DFT results

Crystal	Symmetry	Case	Method	Work function Φ [eV]
Y2Co2Cu intermetallic	Immm	(101) face, terminated by Cu over Y	r²SCAN	3.3
Ca3Ru2O7	Cmc21	(100) surface, ending in O over Ca	r²SCAN	2.6
NdNi4Cd	F-43m	(311) surface, ending in Cd over 3 Ni	r²SCAN	3.8
YbSe2 (ytterbium selenide)	P4/nmm	(100) face, terminated by YbSe2 over YbSe2	r²SCAN	5.1
BaY4S6 (barium yttrium sulfide)	Cmcm	(130) face, terminated by Ba (out of BaS) over S (out of BaS) and 2 S	r²SCAN	2.4
PdAl2 intermetallic	Fm-3m	(100) face, terminated by a half-occupied layer of Pd over 2 Al	r²SCAN	4.0
PrNi2P2 (praseodymium nickel phosphide)	I4/mmm	(001) face, terminated by a half-occupied layer of Pr over P	r²SCAN	2.1
Mg7In intermetallic	I4/mmm	(001) face, terminated by MgIn over 2 Mg	r²SCAN	3.9
SmCu4Ag	F-43m	(100) surface, ending in half a plane of Cu over Ag	r²SCAN	4.1
Sr2Mg17	P63/mmc	(0001) surface, ending in Sr2Mg6 over Mg	r²SCAN	3.5
CaRu2GeP	I4mm	(001) face, terminated by a half-occupied layer of Ca over Ge	r²SCAN	2.1
ZrVSi (zirconium vanadium silicide)	P4/nmm	(101) face, terminated by a half-occupied layer of Zr over Zr	r²SCAN	3.2